{"compound": "melilite-type Be₂Pr₂GeO₇(201) slab", "system": "outermost layer a half layer of O, subsurface a half layer of O and O", "method": "r2SCAN", "Δz of surface O (positive away from the slab center) [Å]": -0.31}
{"compound": "cubic BaSnO3", "space_group": "Pm-3m", "system": "(210) surface, ending in half a plane of BaO over SnO2", "method": "r2SCAN", "Δz of surface Ba (positive away from the slab center) [Å]": -0.18, "Δz of surface O (positive away from the slab center) [Å]": -0.08}
{"compound": "Zn₂LaSrSi₂(101̄0) slab", "space_group": "P3̄m1, No. 164", "system": "outermost layer ZnSi, subsurface SrLa", "method": "r2SCAN", "Δz of surface Zn (positive away from the slab center) [Å]": 0.20, "Δz of surface Si (positive away from the slab center) [Å]": -0.15}
{"compound": "Cd3ZnSe4", "space_group": "P-43m", "system": "(100) surface, ending in half a plane of Cd over 2 Se", "method": "r2SCAN+rVV10", "Δz of surface Cd (positive away from the slab center) [Å]": -1.32}
{"compound": "La₄N₂Se₂S(010) slab", "space_group": "C2/m, No. 12", "system": "outermost layer La₄N₂Se₂S, subsurface La₄N₂Se₂S", "method": "r2SCAN", "Δz of surface N (positive away from the slab center) [Å]": -0.04, "Δz of surface Se (positive away from the slab center) [Å]": -0.41, "Δz of surface S (positive away from the slab center) [Å]": 0.06}
{"compound": "TiCa₂O₄(100) slab", "space_group": "Pnma, No. 62", "system": "outermost layer Ca, subsurface 2 O", "method": "r2SCAN", "Δz of surface Ca (positive away from the slab center) [Å]": -0.29}
{"compound": "Y₃RbF₁₀(111) slab", "space_group": "Fm3̄m, No. 225", "system": "outermost layer 3 F, subsurface 3 F and RbY₃", "method": "r2SCAN", "Δz of surface F (positive away from the slab center) [Å]": 0.04}
{"compound": "double perovskite MoMnBa₂O₆(110) slab", "system": "outermost layer 2 O, subsurface Ba₂MnMoO₂", "method": "r2SCAN+U", "Δz of surface O (positive away from the slab center) [Å]": -0.12}
{"compound": "Zn₅Sr(001) slab", "space_group": "Pnma, No. 62", "system": "outermost layer Zn, subsurface Zn and SrZn₂", "method": "r2SCAN", "Δz of surface Zn (positive away from the slab center) [Å]": -0.21}
{"compound": "Cu₄SiP₈(100) slab", "space_group": "I4₁/a, No. 88", "system": "outermost layer P, subsurface Cu", "method": "r2SCAN", "Δz of surface P (positive away from the slab center) [Å]": -0.40}
{"compound": "Ba2Pd2Ga3", "space_group": "C2/m", "system": "(100) surface, ending in half a plane of Ga over Pd", "method": "r2SCAN", "Δz of surface Ga (positive away from the slab center) [Å]": -0.60}
{"compound": "Cd₂SrAs₂(0001) slab", "space_group": "P3̄m1, No. 164", "system": "outermost layer Cd, subsurface As", "method": "r2SCAN+rVV10", "Δz of surface Cd (positive away from the slab center) [Å]": -0.21}